{"formula": "Sc3AlN4", "sg": "P-43m, cubic", "case": "uniaxial strain ∥ [110]: -1.5%", "xc": "B3LYP", "calculated direct band gap [eV]": 4.095}
{"formula": "In2GaYN4", "sg": "Pm, monoclinic", "xc": "DFT-PBEsol", "reciprocal of the direction-averaged inverse hole effective mass [m_0]": 1.908, "G_VRH [GPa]": 47.44, "polycrystalline Young's modulus (Hill) [GPa]": 127.5, "Poisson's ratio (Voigt–Reuss–Hill average)": 0.344, "longitudinal sound velocity v_l (polycrystalline) [km/s]": 5.672}
{"formula": "Y3Al2InN6", "sg": "P31m, trigonal", "xc": "rev-vdW-DF2", "calculated energy gap [eV]": 1.10}
{"formula": "TiSiO4", "sg": "Imm2", "xc": "PBEsol+U", "calculated direct band gap [eV]": 4.259}
{"formula": "Nb6BiSb", "sg": "Pm-3, cubic", "case": "+1.5% shear, axes [001] and [110]", "xc": "DFT-r2SCAN", "density of states within about 0.2 eV of the Fermi energy [states/eV per atom]": 0.416, "elastic strain energy [meV atom⁻¹]": 0.905, "shear stress component [GPa]": 1.016}
{"formula": "ScIn3N4", "sg": "Pm-3m, cubic", "xc": "DFT-PBE", "G_VRH [GPa]": 99.22, "polycrystalline Young's modulus (Hill) [GPa]": 248.6, "elastic stiffness c11 [GPa]": 264.3, "elastic stiffness c12 [GPa]": 119.3, "elastic stiffness c44 [GPa]": 122.4, "Poisson's ratio (Voigt–Reuss–Hill average)": 0.253}
{"formula": "SnZrGe2Se8", "sg": "Pmm2, orthorhombic", "xc": "DFT (LDA)", "remark": "doubtful: it includes the strain energy of another functional's geometry", "heat of formation [eV per atom]": -0.39}
{"formula": "Ti3CN2", "sg": "C2/m, monoclinic", "case": "C2/m-ordered", "xc": "GFN1-xTB (tight binding)", "volume [Å³ per atom]": 9.4}
{"formula": "Y2GaAlN4", "sg": "Pmm2", "xc": "DFT-PBE", "cell length a [angstrom]": 3.537, "lattice parameter b [angstrom]": 4.802, "lattice constant c [angstrom]": 6.530, "D_calc [g/cc]": 4.950, "nearest-neighbor distance averaged over all atoms [angstrom]": 2.043}
{"formula": "TiAl2", "sg": "Fm-3m, cubic", "xc": "DFT-PBEsol", "D_calc [g/cc]": 2.906, "nearest-neighbor distance averaged over all atoms [angstrom]": 2.664, "cell length a [angstrom]": 6.152, "Ti-site bond length averaged over the 8 nearest neighbours [angstrom]": 2.664, "measured": "TiAl2 (I41/amd): density 3.512 g/cm³ (X-ray density)"}
{"formula": "wurtzite InN", "case": "under biaxial strain of +0.5% in the (0001) plane", "xc": "DFT-PBEsol", "lattice strain perpendicular to the (0001) planes [%]": -0.405}
{"formula": "In5AlP6", "sg": "P3m1, trigonal", "xc": "PET-MAD-S 1.6 (machine-learned potential)", "remark": "without LO-TO splitting", "top zone-centre optical mode [cm-1]": 435}
{"formula": "CsCl-type CoSi", "xc": "DFT-PBEsol", "volume [Å³ per atom]": 10.4}
{"formula": "fluorite-type CoSi2", "case": "under biaxial strain of +1.6% in the (001) plane", "xc": "rev-vdW-DF2", "remark": "without LO-TO splitting", "top zone-centre optical mode [cm-1]": 343}
{"formula": "Ti2CN", "sg": "P4/mmm, tetragonal", "case": "external pressure of 6 GPa", "xc": "GFN1-xTB (tight binding)", "remark": "without LO-TO splitting", "top zone-centre optical mode [cm-1]": 529}
{"formula": "LiYZn6P5", "sg": "I4mm, tetragonal", "case": "external pressure of 1 GPa", "xc": "DFT (LDA)", "calculated energy gap [eV]": 0.00}